Computed values

| Formula | Symmetry | System | Functional | Remark | Result |
|---|---|---|---|---|---|
| amorphous oxide of In and Ga in the atomic ratio 1:2 | - | H atom (neighbours Ga at 1.58 Å (which has 3 O), Ga at 2.13 Å (3 O); nearest O at 2.58 and 2.76 Å) at an O vacancy holding one H (charge 0; as H on metal; the missing O was bonded to 1 In and 2 Ga; nearest metals Ga at 1.8 Å, Ga at 1.9 Å, In at 2.5 Å, In at 3.3 Å and Ga at 3.4 Å) | LAK on r²SCAN geometries | not checked against measurements; a learned potential made the glass; this form is never the stable one in HSE06 | isotropic ¹H hyperfine coupling 48.8 MHz; principal ¹H hyperfine value (smallest in size) 39.2 MHz; principal ¹H hyperfine value (middle in size) 39.8 MHz; principal ¹H hyperfine value (largest in size) 67.5 MHz |
| polar orthorhombic HfO2 | Pca2_1 | complex of an O vacancy defect and O-site C, charge +1, spin 1/2, on the O site with 4 Hf at a mean 2.18 Å and the O site with 4 Hf at a mean 2.18 Å, about C1 symmetry, nucleus: Hf with 6 O at 2.06 to 2.34 Å and 1 C at 2.44 Å, 2.44 Å from the atom with the most spin | r²SCAN on HSE06 geometries | this charge is never the stable one; the electron may be partly the host's own; the isotropic part lacks core polarization | isotropic ¹⁷⁷Hf hyperfine coupling a 31.3 MHz; axial ¹⁷⁷Hf hyperfine coupling b (A∥ = a + 2b) 7.22 MHz |
| substitutional nitrogen (N_O) near the interface in an amorphous SiO2-on-InGaZnO4 stack, both layers amorphous | - | mixed Ga/In/Zn coordination (1/1/1), 2.5 Å inside a-InGaZnO4 from interface 1 | TASK | one site in one model; a metastable level in HSE06; a nearby site is lower; a lower state of another sort isn't counted; includes a wider rearrangement of the stack; not converged with the cell's size; an unsure charge correction; its depth differs with its charge; the same calculation in HSE06 missed its lab check | transition level above valence band of amorphous InGaZnO4 (+5/+4) 1.23 eV |
| orthorhombic ZrSi2 | Cmcm | freestanding 3.22-nm-thick (010)-oriented thin film, 21-atomic-layer slab, both surfaces Si-terminated, unrelaxed spacing of 2.14 Å to the subsurface Zr layer, T = 300 K, transport along [001] | PBEsol on rescaled r²SCAN geometries | not checked against measurements | ballistic conductance per width 16.5 G₀/nm; ballistic conductance per cross-sectional area 0.400 ×10¹⁵ S/m²; ratio to the bulk's ballistic conductance per area 1.06; ratio to the bulk's conductivity (at the same constant relaxation time) 0.913 |
| W(110)-(2×1) with 0.5 ML of O in threefold hollow sites | - | Ti atom (in C6H18N3Ti; bonded to 3 N, and to 2 O of the surface) of the adsorbed product of the step Ti(NMe2)4 → Ti(NMe2)3* + NMe2*, at a coverage of 0.88/nm² | RPBE ΔSCF on r²SCAN+rVV10 geometries | not checked against measurements; the product may have lower forms; less sure for a transition metal in a compound | core-level Ti 2p3/2 binding-energy shift (relative to Ti bonded to 4 N in gaseous Ti(NMe2)4, after adding the adsorbate-free surface's work function) -0.30 eV |
| ordered Hf0.5Zr0.5O2 | Pc | Hf-site Y, polar orthorhombic phase, Hf and Zr in alternate (001) planes, charge 0, spin 1/2, about C1 symmetry, nucleus: O with 2 Hf at 2.06 to 2.12 Å and 1 Zr at 2.18 Å, 2.7 Å from the atom with the most spin | r²SCAN on HSE06 geometries | a lower, rearranged state exists; the defect's images may have set the spin's place | quadrupole coupling eQVzz/h of ¹⁷O 0.78 MHz; net spin on the atom (in its Voronoi cell) 0.061 electrons |
| amorphous oxide of Ga and Zn in the atomic ratio 5:1 | - | O atom (bonded to 2 Ga and 1 Zn; to 3 Ga and 1 Zn without the defect; 3.12 Å from the defect) at an O vacancy (charge 0; the missing O was bonded to 3 Ga; nearest metals Ga at 1.5 Å, Ga at 1.8 Å, Ga at 2.4 Å, Zn at 3.2 Å and Ga at 3.5 Å) | HSE06 on r²SCAN geometries | such values missed their lab check; a learned potential made the glass | quadrupole coupling C_Q of ¹⁷O 6.09 MHz |
| bare Al(111) | - | N atom (bonded to 2 H and N, and to Al of the surface) of intact adsorbed N2H4, coverage 0.91 per nm² | PBEsol ΔSCF on r²SCAN+rVV10 geometries | its lab check passed, but had no case like this | core-level N 1s binding energy (from the Fermi level, calibrated to one measured line) 401.19 eV |
| uncovered (111) face of platinum | - | surface Pt atom (bonded to 9 Pt, and to Zn of the adsorbate; level with the adsorbate-free surface's top heavy atom; one of 3 alike) beside the adsorbed product of the step ZnEt* → Zn* + Et* (earlier: ZnEt2 dissociates at its bond to Et), at a coverage of 0.94/nm² | r²SCAN+rVV10 | the program warned about the relaxation's electronic state; the product may have lower forms | shortest bond length Pt-Pt 2.74 Å; longest bond length Pt-Pt 2.89 Å; bond length Pt-Zn (to the adsorbate) 2.49 Å |
| amorphous Ga2O3 (a-Ga2O3) | - | O atom (bonded to 3 Ga; 3.32 Å from the defect) at an O vacancy (charge +2; the missing O was bonded to 3 Ga; nearest metals Ga at 1.7 Å, Ga at 2.0 Å, Ga at 2.8 Å, Ga at 3.3 Å and Ga at 3.3 Å) | r2SCAN | such values missed their lab check; a learned potential made the glass; includes a lasting rearrangement of the glass | quadrupole coupling C_Q of ¹⁷O 5.25 MHz; field-gradient asymmetry η 0.30 |
| the reaction Ni(Me-amd)2* + H* → Ni(Me-amd)* + HMe-amd* on Ni(111) | - | HMe-amd: N,N'-dimethylacetamidine, Me-amd: N,N'-dimethylacetamidinate | optB88-vdW//rev-vdW-DF2 | the same calculation in rev-vdW-DF2 missed its lab check; the saddle is only one stage's, and another may be higher; DFT didn't follow the whole path | activation barrier from the separately adsorbed reactants 1.50 eV |
| free-standing Hf0.5Zr0.5O2 slab (parent phase: tetragonal P42/nmc, orientation: (101), cation layers: 6) | - | indexing cell 3.6 × 3.6 × 5.2 Å, Hf–Zr alternating-plane order, bare faces, 2 Dy-for-Hf and 1 O vacancy per 45 Å² cell, dopants in the second cation layer from the surface | one-shot HSE06 on r²SCAN+rVV10 orbitals and geometries | the same calculation in r2SCAN+rVV10 missed its lab check; the doped film is only metastable with the dopants in the middle; includes a rearrangement of a face with the dopants in the middle | segregation energy from the film's middle (negative if favorable) -0.518 eV per Dy |